{"formula": "ordered Mg₀.₂₅Cd₀.₅Zn₀.₂₅Te", "sg": "#8", "case": "(010) surface plane, 4.6 Å thick film", "xc": "PBE", "surface energy [J/m2]": 0.18}
{"formula": "hcp yttrium", "sg": "#194", "case": "(0001) surface plane, 8.4 Å thick film", "xc": "LDA", "remark": "doubtful: it includes the strain energy of another functional's geometry", "surface energy [J/m2]": 1.22}
{"formula": "ordered In₀.₅Ga₀.₅AlO₃", "sg": "#164", "case": "(101̄0) surface plane, 8.2 Å thick film", "xc": "PBEsol", "surface energy [J/m2]": 1.12}
{"formula": "RuGe (ruthenium germanide)", "sg": "#221", "case": "(110) surface plane, 17.0 Å thick film", "xc": "r2SCAN", "surface energy [J/m2]": 1.36}
{"formula": "Al₃As₂P", "sg": "#156", "case": "(112̄0) surface plane, 6.0 Å thick film", "xc": "MACE-MPA-0+D3(BJ) (machine-learned potential)", "surface energy [J/m2]": 0.93}
{"formula": "HfSnS₄ (hafnium tin sulfide)", "sg": "#74", "case": "(110) surface plane, 7.7 Å thick film", "xc": "PBEsol", "surface energy [J/m2]": 0.46}
{"formula": "MnTiAsSb", "sg": "P3m1", "case": "(11-20) surface, 3.7 Å film", "xc": "PBE", "surface energy [J/m2]": 0.69}
{"formula": "Ba₂TiNbS₆ (barium titanium niobium sulfide)", "sg": "#164", "case": "(101̄0) surface plane, 5.8 Å thick film", "xc": "WC", "remark": "doubtful: it includes the strain energy of another functional's geometry", "surface energy [J/m2]": 0.35}
{"formula": "Li4Cl3Br", "sg": "C2/m", "case": "(010) surface, 3.6 Å film", "xc": "r2SCAN", "remark": "doubtful: it includes the strain energy of another functional's geometry", "surface energy [J/m2]": 0.27}
{"formula": "Mo (molybdenum)", "sg": "#229", "case": "(001) surface plane, 15.8 Å thick film", "xc": "PBE", "surface energy [J/m2]": 3.23, "measured": "Mo (bcc, Im-3m): mean surface energy = 2.2 J/m²"}
{"formula": "Fe-Ni compound Fe₃Ni₂", "sg": "#166", "case": "(0001) surface plane, 12.1 Å thick film", "xc": "vdW-DF2", "remark": "doubtful: it includes the strain energy of another functional's geometry", "surface energy [J/m2]": 1.92}
{"formula": "beta-manganese(IV) oxide", "sg": "#136", "case": "(100) surface plane, 11.1 Å thick film", "xc": "PBEsol", "remark": "not the ground state; doubtful: it includes the strain energy of another functional's geometry", "surface energy [J/m2]": 1.10}